First-principles data

Compound; Symmetry; Theory; Result
HgAg2SiS4; Pmn2_1; r2SCAN; median optical excitation energy 5.568 eV
Ba3P2S8; P-3m1; LDA; median optical excitation energy 5.943 eV
ordered RbCd0.5Zn0.5F3; Fm-3m; r²SCAN-L; median optical excitation energy 14.33 eV
CuLaSO; R3m; GW (G₀W₀@r²SCAN); median optical excitation energy 6.976 eV
Cu2CdGeS2Te2; P1; PBEsol; median optical excitation energy 2.754 eV
ordered RhPSe0.25S0.75; R3; HSE06; "median optical excitation energy 4.687 eV; mixing energy relative to RhPSe and RhPS in the P213 structure 11.50 meV atom⁻¹"
AgZnCsS2; Cmme; HSE06; median optical excitation energy 7.097 eV
SnCuYS3; Ama2; HSE06; median optical excitation energy 5.226 eV
Ca2MgTe2S; Immm; TASK; median optical excitation energy 6.842 eV
Lu2Sn2O7; Fd-3m; HSE03; median optical excitation energy 10.47 eV
CdLi4N2; C2/m; HSE06; median optical excitation energy 4.709 eV
ZrTeSe4; P2/m; r²SCAN+rVV10; median optical excitation energy 2.711 eV
orthorhombic LuLaO3; -; OFR2; median optical excitation energy 8.252 eV
TeSe2O6; P21/c; HSE06; median optical excitation energy 6.839 eV
rock salt MgSe; Fm-3m; HSE06; median optical excitation energy 6.765 eV
Mg2NH; Fd-3m; HSE06; median optical excitation energy 6.869 eV
Au3Rb2CsSb2; C2/m; PBEsol; median optical excitation energy 2.756 eV
LuYS3; Cmcm; HSE06; median optical excitation energy 6.392 eV
ordered Sn0.5Si0.5; P2_1; HSE06; "median optical excitation energy 2.765 eV; alloy formation energy referenced to the P43212 phases of silicon and tin 124.5 meV atom⁻¹"
ordered In0.2Ga0.8Sb; Imm2; r²SCANh; median optical excitation energy 3.661 eV
PbSr2Ba2GeS8; Pm; M11; median optical excitation energy 11.81 eV
Zn3TeSe2; I2_12_12_1; EV93; median optical excitation energy 4.317 eV
Lu3ScIn2F14; Imm2; PBEsol; "median optical excitation energy 8.931 eV; mixing energy relative to Sc2InF7 and Lu2InF7 in the Cmmm structure 2.737 meV atom⁻¹"
ordered CdS0.75Te0.25; Cm; PBE0; median optical excitation energy 6.748 eV
β-cristobalite SiO2; I-42d; RS-DDH; median optical excitation energy 18.43 eV
MgGa2SnN4; Pmm2; PBEsol; median optical excitation energy 5.790 eV
Al8Cd2As7PS2; Pm; HSE06; median optical excitation energy 5.433 eV
CuBiBaS3; Cmcm; HSE06; median optical excitation energy 5.597 eV
LiRb2Sb; Cmcm; HSE06; median optical excitation energy 3.298 eV
Ag4SiGeS6; Cm; evGW0@r²SCAN; median optical excitation energy 6.689 eV
LiNbO3-type MgTiO3; R3c; HSE06; median optical excitation energy 8.865 eV
T-NbYO4; -; HSE06; median optical excitation energy 9.862 eV